compound; symmetry; theory; shear modulus [GPa]; Young's modulus [GPa]
ZnGa2SnP4; Pmn21; r²SCAN; 50; 123
Pt2InSe3; P-3m1; r2SCAN+rVV10; 31; 80
Sc2PdB3C3Bi; P3; r²SCAN; 67; 168
Na6NiSi2; P-3m1; r²SCAN; 8; 20
Sc2O2Se; P-3m1; r2SCAN+rVV10; 79; 199
Ni2Be; Pnma; r²SCAN; 82; 218
Ba2TiTaO6; Fm-3m; r²SCAN; 105; 263
Al7Sb9; F-43m; r2SCAN+rVV10; 12; 32
BePt4S5; P42/m; r²SCAN; 32; 89
Sc2TaC3; Immm; r²SCAN; 145; 355
Os8Al4Ge3Si6; Cc; r²SCAN; 119; 302
CrPd; Cmcm; r²SCAN; 52; 138
BaBiO2Br; Pnma; r2SCAN+rVV10; 25; 62
TaNb2O3; P4/mmm; r²SCAN; 165; 410
ordered Ge0.9Si0.1; R3m; r²SCAN; 57; 136
MoRe3C2; P-6m2; r²SCAN; 258; 637
Ni3P2; C2/m; r²SCAN; 70; 185
WAlB MAB phase; -; r²SCAN; 160; 395
NaIrSe2; P63/mmc; r2SCAN+rVV10; 28; 73
HfTa3C2N2; P4/mmm; GGA-PBEsol; 198; 495
Li3YP2; P-3m1; r2SCAN+rVV10; 57; 134
Nd4Zn12PbSnGe4; Pmm2; r²SCAN; 48; 119
Li3Zr4Pt4In3Sn; R3m; r2SCAN+rVV10; 72; 183
Ba2ZnF6; I4/mmm; r²SCAN; 31; 80
Nb2MoSe; P4/nmm; r²SCAN; 43; 108
Cu3AgP8; P21; GGA-PBEsol; 50; 128
ScTi4C4O; P42/m; r²SCAN; 179; 428
K2Na2Sr2Hg2BiSbAs2; Pm; r²SCAN; 15; 38
BaCu2O4; I41/a; r2SCAN+U; 31; 85
CaC7; Cmmm; GGA-PBEsol; 92; 232
La4O4S3; Amm2; r²SCAN; 38; 99
BeGe2O5; Pnnm; r²SCAN; 102; 256